Calculations on Ca-ended CaSnO$_{3}$ (010) with a Sn (100) overlayer with r2SCAN+rVV10 (remark: this method failed a lab check: a work of adhesion's change between two substrates) yield a work of separation of 0.620 J/m², a work of adhesion (at most twice the metal's surface energy) of 0.620 J/m² and a contact angle of 87.5 degrees.